Computed values

crystal; system; functional; remark; result
a single Mn adatom on bare GaAs(110); -; transition-state theory on PBEsol with r2SCAN+rVV10's prefactor; the same calculation in r2SCAN+rVV10 missed its lab check on barriers; "k_hop per path along the easiest direction (T = 25 °C) 2e+06 s⁻¹; k_hop per path along the easiest direction (T = 100 °C) 3.3e+07 s⁻¹; k_hop per path along the easiest direction (T = 250 °C) 8.1e+08 s⁻¹; k_hop per path along the easiest direction (T = 400 °C) 4.7e+09 s⁻¹"
aqueous conversion of [Ge(C4H5O5)(OH)3] (tetrahedral, singlet, ligand bound by 1 alcohol O, protonated at carboxyl O ×2) to [Ge(C4H4O5)(OH)2(H2O)2] (octahedral, singlet, ligand bound by 1 alcohol O and 1 carboxyl O, protonated at carboxyl O); "balanced by liquid water; ligand, in any protonation state: L-malate"; ωB97M-V/SMD//B3LYP-D4 with no outer waters; not checked against measurements; ΔG°(25 °C) 19.4 kJ/mol